Computed values

Formula  Space group  System  Theory  Remark  Result
La2HfO5  C2/c  -  HSE06  -  lattice constant a 11.73 Å; lattice constant b 5.611 Å; lattice constant c 7.868 Å; β of the conventional cell 110.4 °
HgZn2S2Te  #156  selenium atom occupying a sulfur lattice site (site 2 of 4), doped with 6.25% selenium  r2SCAN  doubtful: a reported test of magnetic order or of stability may not show what is said of it  lattice constant a 4.073 Å; lattice constant c 20.33 Å; mean distance from the doped site to its 4 nearest neighbours 2.595 Å; change in volume per atom -0.606 %
MgCd5Se2Te4  #156  bromine atom occupying a tellurium lattice site (site 3 of 4), substituted fraction x = 1/12  r2SCAN  -  lattice constant a 4.552 Å; lattice constant c 22.20 Å; mean distance from the doped site to its 4 nearest neighbours 2.991 Å; change in volume per atom 1.153 %
FeB2O4  C2/c  Al substituting for Fe, 1 in 4  r2SCAN  not the ground state  lattice constant a 9.526 Å; lattice constant b 5.486 Å; lattice constant c 4.420 Å; mean distance from the doped site to its 6 nearest neighbours 2.047 Å; change in volume per atom -1.429 %
Nb3V8Ru  R3m  Ta substituting for Nb (next to 3 Nb, 1 Ru and 12 V), 11.1% Ta  r2SCAN  -  lattice constant a 5.003 Å; lattice constant c 24.32 Å; mean distance from the doped site to its 16 nearest neighbours 2.966 Å; change in volume per atom -0.095 %
CrPt6Ga  #123  -  r2SCAN  -  lattice constant a 3.907 Å; lattice constant c 7.798 Å
Ba4GaTaO8  Cmmm  Cl substituting for O (next to 1 Ga and 1 Ta), 1 in 24  r2SCAN  -  lattice constant a 5.860 Å; lattice constant b 13.22 Å; lattice constant c 5.850 Å; mean distance from the doped site to its 2 nearest neighbours 2.441 Å; change in volume per atom 3.204 %
MgBi2O6  #136  zinc atom occupying a magnesium lattice site, substituted fraction x = 1/4  r2SCAN  -  lattice constant a 4.846 Å; lattice constant c 9.768 Å; mean distance from the doped site to its 6 nearest neighbours 2.085 Å; change in volume per atom 0.196 %
Ti2FePtSb2  I-42d  -  HSE06  -  lattice constant a 6.015 Å; lattice constant c 11.88 Å; density 9.117 g/cm³; mean distance to the nearest neighbour 2.556 Å; mean distance from Pt to its 8 nearest neighbours 2.653 Å
beta′-Mg9Si5  -  manganese atom occupying a magnesium lattice site (4-fold site), substituted fraction x = 1/18  r2SCAN  -  lattice constant a 7.109 Å; lattice constant c 12.23 Å; mean distance from the doped site to its 4 nearest neighbours 2.636 Å; change in volume per atom -1.260 %
La3HfSb5  #193  calcium atom occupying a lanthanum lattice site, substituted fraction x = 1/12  r2SCAN  -  lattice constant a 9.640 Å; lattice constant c 6.416 Å; mean distance from the doped site to its 9 nearest neighbours 3.386 Å; change in volume per atom -0.366 %
Pb7S2Se3Te2  #2  chlorine atom occupying a selenium lattice site (site 1 of 2), substituted fraction x = 1/6  r2SCAN  -  lattice constant a 4.427 Å; lattice constant b 7.703 Å; lattice constant c 13.14 Å; mean distance from the doped site to its 6 nearest neighbours 3.205 Å; change in volume per atom 0.812 %
Y3Si2  #127  lanthanum atom occupying an yttrium lattice site (4-fold site), substituted fraction x = 1/18  PBEsol  -  lattice constant a 7.468 Å; lattice constant c 4.145 Å; mean distance from the doped site to its 4 nearest neighbours 3.068 Å; change in volume per atom 0.656 %
MgPb5SSe5  P2/m  P substituting for Se (next to 6 Pb), 1 in 10  r2SCAN  -  lattice constant a 7.361 Å; lattice constant b 4.223 Å; lattice constant c 10.44 Å; mean distance from the doped site to its 6 nearest neighbours 2.923 Å; change in volume per atom -1.893 %
SrAu3Ge  #12  -  r2SCAN  -  lattice constant a 8.876 Å; lattice constant b 8.876 Å; lattice constant c 5.607 Å
Co4Pd3Ni3  #8  copper atom occupying a nickel lattice site (next to 5 Co, 4 Ni and 3 Pd), substituted fraction x = 1/9  r2SCAN  -  lattice constant a 15.93 Å; lattice constant b 2.607 Å; lattice constant c 6.084 Å; mean distance from the doped site to its 12 nearest neighbours 2.596 Å; change in volume per atom 0.368 %
CaCu2O4  #53  cadmium atom occupying a copper lattice site, substituted fraction x = 1/8  HSE06  -  lattice constant a 5.281 Å; lattice constant b 3.915 Å; lattice constant c 8.429 Å; mean distance from the doped site to its 4 nearest neighbours 2.224 Å; change in volume per atom 1.204 %
Sc4Al3N7  #8  -  r2SCAN  -  lattice constant a 10.13 Å; lattice constant b 3.056 Å; lattice constant c 9.202 Å
Rh3Zn  #139  mercury atom occupying a zinc lattice site, substituted fraction x = 1/8  r2SCAN  -  lattice constant a 3.809 Å; lattice constant c 7.604 Å; mean distance from the doped site to its 12 nearest neighbours 2.747 Å; change in volume per atom 1.493 %
MgNb3O8  #8  -  r2SCAN  -  lattice constant a 12.45 Å; lattice constant b 3.940 Å; lattice constant c 6.762 Å; β of the conventional cell 106.7 °
In3Ga2AlSb6  Pm  Si substituting for Sb (next to 1 Ga and 3 In), 1 in 12  r2SCAN  -  lattice constant a 7.760 Å; lattice constant b 4.412 Å; lattice constant c 10.96 Å; mean distance from the doped site to its 4 nearest neighbours 2.555 Å; change in volume per atom -2.152 %
Ag3BiTe4  #12  sulfur atom occupying a tellurium lattice site (next to 4 Ag and 2 Bi), substituted fraction x = 1/12  r2SCAN  -  lattice constant a 11.75 Å; lattice constant b 8.476 Å; lattice constant c 4.374 Å; mean distance from the doped site to its 6 nearest neighbours 2.852 Å; change in volume per atom -2.481 %
LaZrN2  R-3m  Pb substituting for Zr, 1 in 7  r2SCAN  -  lattice constant a 3.461 Å; lattice constant c 17.48 Å; mean distance from the doped site to its 6 nearest neighbours 2.611 Å; change in volume per atom 3.310 %
La2PtAs2  #194  phosphorus atom occupying an arsenic lattice site (6-fold site), substituted fraction x = 1/12  r2SCAN  -  lattice constant a 4.371 Å; lattice constant c 15.32 Å; mean distance from the doped site to its 6 nearest neighbours 3.064 Å; change in volume per atom -0.432 %